## Ba2GeS2Se2 (P21/m)
DFT-r2SCAN results
ΔEf: -1.7 eV atom⁻¹

## CeFeGe3 (I4mm), at 2.5 GPa
r²SCAN+rVV10 results
remark: doubtful: the average over energy may be far from the value at the Fermi level itself, and can even change the other way
electronic DOS in a window of about ±0.2 eV centered on the Fermi energy: 0.807 states/eV per atom

## ordered Ba0.25Sr0.75ClI (I4mm)
DFT-HSE06 results
computed band-gap energy: 3.9 eV

## Ba4Pd2CuAuP4 (Imm2)
PBEsol+DMFT results
maximum PM-phase persistent d-shell moment: 0.015 μ_B
instantaneous d-shell moment (maximum over sites): 0.635 μ_B
quasiparticle mass enhancement: 1.008